Calculations on the reaction O-H* + Ru(dmbd)(CO)3 → O-Ru(CO)3(dmbd·H)* (Ru(dmbd)(CO)3 = tricarbonyl(2,3-dimethylbutadiene)ruthenium) at a full inhibitor layer of (dimethylamino)trimethylsilane (bound by SiMe3(NMe2) + H* → SiC3H9* + C2H7N; 2.8 per nm²), less one molecule per cell, on amorphous SiO2 with 4.1 OH per nm² (1.45 nm² cell, gas at 10 Pa) with transition-state theory on rev-vdW-DF2//r2SCAN+rVV10 (remark: not checked against measurements; one patch of a glass that a learned potential made; the slab has a lower form; with estimated vibrations) yield a Arrhenius activation energy of the reaction from the adsorbed state (250 °C) of 2.18 eV, a log10 of the rate constant of the reaction from the adsorbed state in s⁻¹ (250 °C) of -10.0, a log10 of the reverse rate constant in s⁻¹ (250 °C) of 2.2 and a log10 of the forward rate per site in s⁻¹, ignoring the reverse reaction (250 °C) of -19.9.
Calculations on the reaction Ru(acac)2(CO)2* → Ru(CH3C(O)CHC(CH2)O)(acac)(CO)2* + H* on Ru(10-15) (acac: acetylacetonate) with harmonic transition-state theory on RPBE//rev-vdW-DF2 yield a log10 of the backward rate constant in s⁻¹ (300 °C, per site at unit coverages) of -5.0 and a log10 of the reaction probability per collision from the gas (300 °C) of -14.3.
Calculations on solid Mn(CO)4(NO) (molecular crystal, space group C2/c, 2 formula units per primitive cell) with r2SCAN+rVV10//rev-vdW-DF2 (remark: the same calculation in rev-vdW-DF2 missed its lab check on differences between like compounds; the crystal's bond lengths may be wrong, to judge by measurements) yield a static sublimation energy (no vibrations) of 66.3 kJ/mol and a sublimation enthalpy at 298 K of 61.5 kJ/mol.
Calculations on the gas-phase protolysis NiCp2 + CH3OH → Ni(CH3O)Cp + CpH with PBE0-D3(BJ)//ωB97X-D3(BJ) (remark: the same calculation in ωB97M-V missed its lab check on activation energies; the saddle lies below the separated products) yield an activation enthalpy at 298 K (from separated reactants, triplet path) of 84.1 kJ/mol.
Calculations on interstitial O in amorphous InGaZnO4 of low density (4.75 g/cm³) (mean over sites, Fermi level at the conduction band minimum, against ½O2) with DD-PBE0 (remark: a learned potential made the glass; not checked against measurements, and a related check on crystals missed) yield a formation energy (charge 0) of 0.85 eV and a formation energy (charge -2) of -2.56 eV.
With r2SCAN+rVV10//rev-vdW-DF2, we obtain for WCl2(a) + H(a) → WCl(a) + HCl(a) on tetragonal WSi2(112) (Si-terminated) (remark: this method puts whole depositions too far uphill) a reaction energy (each species adsorbed separately) of 1.66 eV.
With r2SCAN-D4/SMD//B3LYP-D4, we obtain for the aqueous oxidation of the Si-H bond of Si(SiH3)(OH)2-H (a cluster model of silicon) by HO2⁻ (3 further explicit waters, etchant at 1 mol/L, multistep oxidation) (remark: this method missed its lab check) a Gibbs energy of the reactant complex relative to the separated reactants (25 °C) of -24.2 kJ/mol, a Gibbs energy of the first transition state relative to the separated reactants (Si-O forms, 25 °C) of 8.6 kJ/mol, a Gibbs energy of the intermediate relative to the separated reactants (adduct, 25 °C) of -14.0 kJ/mol, a Gibbs energy of the second transition state relative to the separated reactants (H-O forms, Si-H breaks, O-O breaks and H transfer, 25 °C) of -1.0 kJ/mol and a Gibbs energy of the product complex relative to the separated reactants (25 °C) of -465.1 kJ/mol.
With rev-vdW-DF2, we obtain for an epitaxial Ni film lattice-matched in plane to the bare TiC(100) substrate (remark: the same calculation in r2SCAN+rVV10 missed its lab check on wetting; the program warned about an electronic state) a binding energy per atom of the first monolayer against free atoms (positive if bound) of 4.18 eV.
With B3LYP-D4/C-PCM, we obtain for the second transition state in the aqueous cleavage of the B-O bond of B(OH)2-OPO(OH)2 (a cluster model of borophosphosilicate glass) by HF (3 further explicit waters, etchant at 1 mol/L, associative path; at this point: B-O breaks) a B-O distance (bond to the leaving group) of 2.127 Å and a magnitude of the imaginary frequency of 122 cm-1.
With rev-vdW-DF2, we obtain for the reaction CH2CCHCCH2* + O* → CH2CCHCCH* + OH* on Mo(111) (remark: this method missed its lab check) an activation barrier from the separately adsorbed reactants of 1.17 eV.
Calculations on Ruddlesden-Popper Ca2ZrO4 ((001) film at +2% biaxial strain, space group Pbca, the ideal Ruddlesden-Popper cell's axes a ≤ b) with DFT-PBEsol (remark: the same calculation in r2SCAN+rVV10 missed its lab check; r2SCAN+rVV10 missed a lab check of how strain shifts anatase's soft mode) yield a soft-mode frequency along a of 146 cm-1, a soft-mode frequency along b of 146 cm-1, a soft-mode frequency along c of 184 cm-1, a soft-mode share of the ionic permittivity along a of 0.17, a soft-mode share of the ionic permittivity along b of 0.17 and a soft-mode share of the ionic permittivity along c of 0.23.
With hybrid DFT (HSE06), we obtain for a C dangling bond (backed by three Si) with added H near the interface of SiO2 on the polar faces of 4H-SiC (0.9 Å into the 4H-SiC from interface 2, the C face, (000-1), of 4H-SiC against SiO2) (remark: one site in one model) a net spin moment (charge state 0) of 0.00 μB.
Calculations on Al(CH3)Br adsorbed on Al-terminated γ-TiAl(110) with rev-vdW-DF2 (remark: this method missed its lab check) yield a formation energy (against Al(s), HBr(g), CH4(g) and H2(g)) of -1.78 eV.
Calculations on a Cl atom (bonded to Hf of the surface; accepting an H bond from O) of reacted Si2Cl6 (split into Cl5Si2 (on Hf and O) and Cl (on Hf)) on surface-hydroxylated m-HfO2(-111) (2.3 OH_t and 2.3 OH_br per nm²) (θ = 0.76 nm⁻²) with HSE06 ΔSCF on r2SCAN+rVV10 geometries (remark: not checked against measurements; other products may be lower) yield a core-level Cl 2p3/2 binding-energy shift (relative to Cl bonded to Si in gaseous Si2Cl6) of -3.76 eV.
Calculations on an O atom (bonded to 2 In and 1 Ga; 2.70 Å from the defect) at an O vacancy (charge 0; the missing O was bonded to 2 In and 1 Ga; nearest metals In at 1.8 Å, In at 2.3 Å, Ga at 2.6 Å, Ga at 3.0 Å and Ga at 3.3 Å) in a-In–Ga–Zn–O with cation ratio In:Ga:Zn = 3:2:1 with DFT (r2SCAN) (remark: such values missed their lab check; a learned potential made the glass; it may ionize in a larger cell) yield a quadrupole coupling C_Q of ¹⁷O of 6.43 MHz and a field-gradient asymmetry η of 0.23.
Calculations on a surface N atom (bonded to 2 H, and to C of the adsorbate; donating an H bond to N; 0.5 Å below the adsorbate-free surface's top heavy atom) beside reacted Mo(CO)6 (turned into C6H2MoNO6 (with NH2 from the slab, on Si)) on a-Si3N4 with 4.3 NH2 sites and 4.3 NH sites per nm² of surface (θ = 0.86 nm⁻²) with r2SCAN+rVV10 (remark: one small patch, and a learned potential made the glass; the surface is metastable, as it has a lower form; other products may be lower) yield a shortest bond length N-H of 1.01 Å, a longest bond length N-H of 1.02 Å, a bond length N-C (to the adsorbate) of 1.32 Å and a hydrogen-bond length from H to its acceptor (donated to N) of 2.13 Å.